Calculated properties

1. In2 S1 Se1 [#160], freestanding sheet, 1 ML: rev-vdW-DF2 (remark: doubtful: it includes the strain energy of another functional's geometry) formation energy -0.48 eV per atom
2. Si1 Te2 [#122]: SevenNet-l3i5 (machine-learned potential) formation energy -0.06 eV per atom
3. B1 In1 P2 [#160]: r2SCAN+rVV10 (remark: doubtful: it includes the strain energy of another functional's geometry) formation energy 0.07 eV per atom
4. Hf1 O2 [#137]: DFT (PBE) formation energy -3.49 eV per atom; vs measured: Hf1 O2 (phase not stated): formation enthalpy = -266 kcal/mol (298 K)